Calculated properties

r2SCAN meta-GGA gives FeSbSe in P21/c, No. 14 a shortest Fe nearest-neighbour distance of 2.320 Å and a longest Fe–X distance (X = first-shell neighbor) of 2.810 Å.
DFT (PBEsol) gives B4Co3Fe in Pm, No. 6 a shortest Fe nearest-neighbour distance of 2.078 Å and a longest Fe–X distance (X = first-shell neighbor) of 2.118 Å.
r2SCAN meta-GGA gives MgLa2FeO6 in C2/m (remark: doubtful: the run may have ended in a false, metastable or unconverged electronic or spin state) a shortest Fe nearest-neighbour distance of 1.882 Å and a longest Fe–X distance (X = first-shell neighbor) of 1.883 Å.
DFT (PBEsol) predicts that Fe3Ir8 in C2/m, No. 12 has a shortest Fe nearest-neighbour distance of 2.615 Å and a longest Fe–X distance (X = first-shell neighbor) of 2.681 Å.
r2SCAN meta-GGA predicts that Hf2Fe7 in C2/m has a shortest Fe nearest-neighbour distance of 2.402 Å and a longest Fe–X distance (X = first-shell neighbor) of 2.869 Å.
r2SCAN meta-GGA gives CoFeGe4Y2 in C2, No. 5 a shortest Fe nearest-neighbour distance of 2.242 Å and a longest Fe–X distance (X = first-shell neighbor) of 2.372 Å.
r2SCAN meta-GGA predicts that AgFeO4 in I-4, No. 82 (remark: doubtful) has a shortest Fe nearest-neighbour distance of 1.640 Å and a longest Fe–X distance (X = first-shell neighbor) of 1.640 Å.
DFT (PBEsol) gives Al2Fe7 in P-3m1, No. 164 (at 10 GPa) (remark: doubtful) a shortest Fe nearest-neighbour distance of 2.303 Å.